{"compound": "GdMg3N3", "space_group": "P63/mmc", "method": "r2SCAN", "remark": "the magnetic order is undecided", "largest atomic magnetic moment [μB]": 6.91, "volume magnetization μ_0M [T]": 0.87, "ferromagnetic stabilization energy relative to the lowest competing magnetic order [meV per magnetic atom]": 0.0}
{"compound": "Cu3RhH", "space_group": "P6_3mc", "method": "r2SCAN", "density [g/cc]": 9.56, "E_hull (compound itself excluded from the hull) [meV per atom]": 15, "atomisation energy per atom [eV/atom]": 3.89, "density of states at the Fermi level [per eV per atom]": 0.40}
{"compound": "BiCu4AsI4", "space_group": "R3m", "method": "HSE06+D3", "heat of formation [eV/atom]": -0.17}
{"compound": "TiNa2O3", "space_group": "Cmc2_1", "method": "r2SCAN", "compression modulus [GPa]": 45}